According to optB86b-vdW on r²SCAN geometries, diffusion of interstitial Cr in TiAlN2 in I41/amd (ordered alloy) has a μ(Cr) at the transition state of 0 μB.
At the HSE06-D3(BJ)//r²SCAN+rVV10 level, the reaction SiH2(g) → SiH2* (addition to dangling bonds; the Si atom bridges the two sites) at the two atoms of one dimer (bare Si and bare Si) on 3C-SiC(001)-2x1, H-covered except at the site (in-plane supercell area 1.52 nm²) (remark: not checked against measurements; a structure isn't fully relaxed; other bonds change too; the product isn't quite the equation's) shows an energy of reaction, from isolated reactants to product of -4.34 eV.
According to DD-PBE0 on HSE06 geometries, Bi on In's site in bixbyite In2O3 in Ia-3 (charge +1, spin 1/2, on the In site with 6 O at a mean 2.19 Å, about C2 symmetry, nucleus: In with 6 O at 2.15 to 2.20 Å, 3.89 Å from the atom with the most spin, mean of 2 alike) (remark: the isotropic part lacks core polarization) has a Fermi contact hyperfine parameter a of ¹¹⁵In of 17.8 MHz and an anisotropic ¹¹⁵In hyperfine interaction constant b (A∥ = a + 2b) of 1.30 MHz.
According to DD-r²SCAN, the C_Si-As_Si complex in alpha-quartz SiO2 (ground-state configuration in each charge state) (remark: not checked against measurements) has a relaxation volume (charge state +1, electron reservoir at the VBM) of -22.3 Å³, a charge-state +1 relaxation volume, Fermi level pinned to the conduction band edge of -1.6 Å³, a formation energy shift per percent of tensile biaxial (001) strain, q = +1, at EF = EV of 105 meV/%, a minimum ∂E_form/∂ε over orientations, uniaxial tension along [100] with lateral relaxation, charge state +1, Fermi level at Ev of 25 meV/% and a formation energy change per unit tensile strain under [100] uniaxial stress, highest value over orientations, q = +1, EF at the valence band maximum of 82 meV/%.